PtNiC (Fdd2) was studied in PBE, where its magnetization M equals 0.00 Bohr magnetons per atom. Within optB88-vdW, FeCo4Ni (#156) (-0.5% biaxial strain parallel to (0001)) is found to have a magnetization M of 1.56 Bohr magnetons per atom.